Calculated properties

We ran HSEsol on the (11-20) CGe2Si2Sn surface (P3m1, no. 156) (3.8 Å film) and found that its calculated smallest direct gap is 1.371 eV.

When the (1 1 0) zinc-blende CdSe surface (6.6 Å film) is calculated with SevenNet-l3i5 (machine-learned potential), the surface energy is 0.30 J/m².